| compound | symmetry | case | method | remark | result |
|---|---|---|---|---|---|
| tetragonal Ga2CoNb | No. 123 | - | r2SCAN | - | lowest ω_opt(Γ) (< 0 if imaginary) 113.8 cm^-1 |
| tetragonal AlGa4N4As | No. 119 | - | MACE-MPA-0 (machine-learned potential) | doubtful: it relaxed to a cell whose proportions differ from the given one's by over 8% | lowest ω_opt(Γ) (< 0 if imaginary) 67.29 cm^-1 |
| monoclinic Ga2InTe2Se | No. 8 | +3% biaxial strain parallel to (001), zero out-of-plane strain | rVV10 | without LO-TO splitting | highest optical phonon frequency at Γ 248 cm^-1 |
| rhombohedral Sn2Pb2SeTe3 | No. 160 | - | r2SCAN | - | directionally averaged hole effective mass (harmonic mean) 0.103 mₑ |
| Nb7Mo | P4/mmm | - | HSE06 | - | ΔHf -0.02 eV atom⁻¹ |
| Hf2Sn3S10 | P-3m1 | +1.8% shear strain between [11-20] and [0001] | r2SCAN+D3(BJ) | without LO-TO splitting | highest optical phonon frequency at Γ 366 cm^-1 |
| orthorhombic In2Ba | No. 74 | -0.75% (001) biaxial strain | MACE-MPA-0 (machine-learned potential) | - | lowest ω_opt(Γ) (< 0 if imaginary) 50.42 cm^-1 |
| tetragonal Ca2KCsAs2 | No. 99 | - | SCAN | - | conduction-band effective mass 0.26 mₑ |
| trigonal Cd2PbSe3 | No. 156 | - | GLLB-SC | - | calculated minimum vertical band gap 1.991 eV |
| orthorhombic W3NbSi8 | No. 47 | - | MACE-MPA-0 (machine-learned potential) | - | lowest ω_opt(Γ) (< 0 if imaginary) 113.8 cm^-1 |
| orthorhombic Y4AsBiSb2 | No. 65 | - | MACE-MPA-0 (machine-learned potential) | - | lowest ω_opt(Γ) (< 0 if imaginary) 56.23 cm^-1 |
| tetragonal Pt2KCs3H4 | No. 115 | - | LDA | - | cell volume per atom 25.7 A^3/atom |